Simulation summary

formula; symmetry; observed; method; density [g/cm³]; energy above competing phases [meV/atom]; cohesive energy [eV/atom]
HgS; Pnma; HgS (phase not stated): density 8.19 g/cm³, cohesive energy 2.04 eV per atom (298 K); r2SCAN+rVV10; 7.93; 25; 2.13